Calculated properties

Calculations on RuHBrCl6 (C2) with r2SCAN+rVV10 shifted to the HSE06 gap yield a computed absorption threshold measured from the band-gap energy of 0.02 eV, a photon energy at which the direct absorption coefficient reaches 10 μm⁻¹ of 1.62 eV, an absorption coefficient at 589 nm from direct transitions of 0.68 per μm and a theoretical maximum power conversion efficiency of a 0.5 μm thick solar cell from direct absorption of 27.3 %.